* ordered Hf0.5Zr0.5N [P4/mmm, #123]: GGA-PBE mean atomic volume 11.9 Å^3/atom
* chalcostibite copper antimony disulfide, (100)-oriented surface, 9.0 Å thin film: r²SCAN IP 5.10 eV; vs experimental value: CuSbS2 (Pnma): ionisation energy 4.98 eV (thermally treated, after in vacuo surface cleaning, residual Na and oxide, XPS)
* WCrS2Se2 [P3m1, #156], Sb-on-S substitution (next to 3 Cr), biaxial ε_∥ = -2% on (0001), doping level 1/8: PBE+D3(BJ) energy of substitution 1.95 eV
* R8 germanium, neutral vacancy (site 1 of 2), 32-atom supercell, elemental reference states: PET-OMat-S (machine-learned potential) E_form 1.41 eV